Computed values

cubic SrTiO3 (Pm-3m) with Ta on 6.25% of the Ti sites (1.0×10²¹ cm⁻³), periodic array of neutral dopants, at the undoped r2SCAN lattice, no spin-orbit coupling; r2SCAN (remark: not checked against measurements; forms that distort the whole host were lower); shift of the valence band maximum on doping, referenced to the host atomic cores: -0.074 eV; remaining spectral weight at the top of the valence band: 99 %; Ta character at the top of the valence band: 0.0 %; ΔEC on doping (host-core aligned): 0.053 eV; spectral weight retained by the conduction band edge: 99 %; Ta contribution to the conduction band minimum: 3.2 %
In2O3:Se (Ia-3, [Se] = 9.5×10²⁰ cm⁻³, 2.08% of O sites), non-SOC calculation, ordered array of neutral impurities, host at its undoped r2SCAN lattice constants; r2SCAN (remark: not checked against measurements); shift of the valence band maximum on doping, referenced to the host atomic cores: -0.023 eV; remaining spectral weight at the top of the valence band: 91 %; Se character at the top of the valence band: 0.6 %; ΔEC on doping (host-core aligned): 0.085 eV; spectral weight retained by the conduction band edge: 97 %; Se contribution to the conduction band minimum: 1.3 %
BP:Si (F-43m, [Si] = 1.3×10²¹ cm⁻³, 3.12% of the B sublattice), non-SOC calculation, ordered array of neutral impurities, host at its undoped r2SCAN lattice constants; HSE06 on r2SCAN geometries (remark: not checked against measurements); shift of the valence band maximum on doping, referenced to the host atomic cores: -0.044 eV; remaining spectral weight at the top of the valence band: 99 %; Si character at the top of the valence band: 1.2 %; ΔEC on doping (host-core aligned): -0.143 eV; spectral weight retained by the conduction band edge: 99 %; Si contribution to the conduction band minimum: 3.5 %
Se-doped GaSb (F-43m, 2.7×10²⁰ cm⁻³, 1.56% of Sb sites substituted), neutral dopants in a periodic supercell, lattice constants fixed at the undoped r2SCAN+rVV10 values, without SOC; LAK on r2SCAN geometries (remark: not checked against measurements); shift of the valence band maximum on doping, referenced to the host atomic cores: -0.037 eV; remaining spectral weight at the top of the valence band: 98 %; Se character at the top of the valence band: 0.5 %
InGaZnO4 (R3m) with Sr on 11.1% of the Zn sites (1.4×10²¹ cm⁻³), crystal with Ga and Zn in separate layers, periodic array of neutral dopants, at the undoped r2SCAN lattice, no spin-orbit coupling; LAK on r2SCAN geometries (remark: not checked against measurements); shift of the valence band maximum on doping, referenced to the host atomic cores: -0.074 eV; remaining spectral weight at the top of the valence band: 85 %; Sr character at the top of the valence band: 0.7 %; ΔEC on doping (host-core aligned): 0.081 eV; spectral weight retained by the conduction band edge: 95 %; Sr contribution to the conduction band minimum: 0.5 %
InGaZnO4 in the R3m structure with 2.78% I occupancy of the O positions (dopant density 1.4×10²¹ cm⁻³), Ga and Zn each in their own layers, supercell of neutral dopants, dopant site with 1 Ga and 3 Zn nearest neighbors, lattice constants from undoped r2SCAN, SOC not included; TASK on r2SCAN geometries (remark: not checked against measurements); shift of the valence band maximum on doping, referenced to the host atomic cores: -0.028 eV; remaining spectral weight at the top of the valence band: 51 %; I character at the top of the valence band: 22 %; ΔEC on doping (host-core aligned): -0.081 eV; spectral weight retained by the conduction band edge: 94 %; I contribution to the conduction band minimum: 1.1 %
AlAs:Te (F-43m, [Te] = 1.4×10²¹ cm⁻³, 6.25% of the As sublattice), non-SOC calculation, ordered array of neutral impurities, host at its undoped r2SCAN lattice constants; TASK on r2SCAN geometries (remark: not checked against measurements); shift of the valence band maximum on doping, referenced to the host atomic cores: -0.098 eV; remaining spectral weight at the top of the valence band: 100 %; Te character at the top of the valence band: 5.7 %; ΔEC on doping (host-core aligned): -0.161 eV; spectral weight retained by the conduction band edge: 99 %; Te contribution to the conduction band minimum: 4.6 %
rutile GeO2 (P42/mnm) containing 2.2×10²¹ cm⁻³ substitutional Hf on Ge sites (6.25% site fraction), non-SOC calculation, ordered array of neutral impurities, host at its undoped r2SCAN lattice constants; r2SCAN (remark: not checked against measurements); shift of the valence band maximum on doping, referenced to the host atomic cores: -0.017 eV; remaining spectral weight at the top of the valence band: 99 %; Hf character at the top of the valence band: 0.1 %; ΔEC on doping (host-core aligned): 0.299 eV; spectral weight retained by the conduction band edge: 91 %; Hf contribution to the conduction band minimum: 0.8 %